Calculations on ZrVN2 (P4/mmm) with MACE-MPA-0 (machine-learned potential) yield a Hill shear modulus of 100.7 GPa, a VRH Young's modulus of 263.6 GPa, a c$_{11}$ of 364.9 GPa, a c$_{12}$ of 171.3 GPa, a c$_{13}$ of 144.3 GPa and a c$_{33}$ of 421.0 GPa.